First-principles data

- TbWC2 in Pnma: DFT-r2SCAN L* value 74, a* coordinate in CIELAB color space 1, colour coordinate b* 3, CIELAB chroma C* 3
- LaH(CN2) in P21/m: DFT-r2SCAN effective electron mass at 4° to the a direction 1.5 m_e, electron mass parallel to the b-axis 1.5 m_e, electron effective mass at 4° from the normal to the ab plane 2.9 m_e
- La2Cu4AuGe3 in P-4m2: DFT-r2SCAN nearest-neighbour bond length d(Cu–Ge) 2.39 Å, nearest-neighbour bond length d(Cu–Au) 2.52 Å, nearest-neighbour bond length d(La–Cu) 3.23 Å
- ScSi2 in Cmcm: DFT-r2SCAN unscreened intraband plasma energy 5.49 eV, lowest bare plasma energy over all polarisations 4.29 eV, lowest plasmon frequency 17.12 eV, Q_LSP (−ε′/ε″) at 633 nm 0.04, solar absorptance of an opaque sample 41 %, light transmittance τv of a 10 nm layer 25 %
- Fe2CoAl in Immm: DFT-r2SCAN ratio of absorption cross-section to particle volume for a small sphere suspended in water at wavelengths of 400 to 700 nm 17 μm²/μm³, ratio of absorption cross-section to particle volume for a small sphere suspended in water at wavelengths of 700 to 1350 nm 6.8 μm²/μm³
- AlVO4 in P63mc: DFT-r2SCAN dE_g/dP 32.9 meV/GPa, calculated change in band gap per unit volumetric strain -3.41 eV, calculated derivative of the smallest direct gap with respect to ln V -3.40 eV, bulk modulus of elasticity 104 GPa
- Y4ZnIn in P4/mmm, No. 123: DFT-r2SCAN maximum spin moment within an atomic sphere 0.34 Bohr magnetons
- LaYCu4 in Immm, No. 71: DFT-r2SCAN mean atomic volume 19 Å³ per atom
- CaGe2S4 in Pnma, No. 62: DFT-r2SCAN calculated min. direct gap 1.93 eV
- PaRuPH in P4/nmm: DFT-r2SCAN L* value 74, a* coordinate in CIELAB color space 1, colour coordinate b* -4, CIELAB chroma C* 4
- RhIr5Al6 in Cmmm, No. 65: DFT-r2SCAN ε2^inter(0.5 eV) 22, ε2^inter(0.75 eV) 28, ε2^inter(1 eV) 28, ε2^inter(1.25 eV) 24, ε2^inter(1.5 eV) 20, ε2^inter(2 eV) 14
- YZrIn2 in Pmmm, No. 47: DFT-r2SCAN mean Bader charge on yttrium atoms 1.30 e, mean Bader charge on zirconium atoms 0.87 e, mean Bader charge on indium atoms -1.08 e
- Ca2YTaO6 in I4/m, No. 87: DFT-HSE06 calculated band gap 5.5 eV
- HfNi5 in P6/mmm, No. 191: DFT-r2SCAN plasma energy ħω_p 4.27 eV, Fermi-surface rms average of vF 3.25 ×10⁵ m/s, ρ·λ 9.83 ×10⁻¹⁶ Ω m², lowest plasma frequency ωp 4.04 eV, maximum Drude plasma frequency 4.69 eV, ρ × λ (best axis) 7.90 ×10⁻¹⁶ Ω m²
- MnCoNiIn in F-43m, No. 216: DFT-r2SCAN L* value 78, a* coordinate in CIELAB color space 1, colour coordinate b* 12, CIELAB chroma C* 12
- VPt6Zn in P4/mmm, No. 123: DFT-r2SCAN mean Bader atomic volume of vanadium 8.9 Å³, mean Bader atomic volume of platinum 16.5 Å³, mean Bader atomic volume of zinc 10.0 Å³